Calculated properties

Formula	System	Method	Remark	Infrared intensity per cell, sum of the two in-plane polarizations [km/mol]
SiO2(101) (α-cristobalite, 4.9 single silanols/nm²)	band of the symmetric C-H stretch of CH2 bonded to C and O (the higher in wavenumber of 2 such; one mode per cell) at the reacting site after the step O-HfCl3* + glycol → O-HfCl2(OCH2CH2OH)* + HCl (earlier: HfCl4 binds at O-H and loses Cl as HCl), A_cell = 1.6 nm²	PBEsol	not checked against measurements; another conformer than in r2SCAN+rVV10; the product may have lower forms; rough, from few k-points	12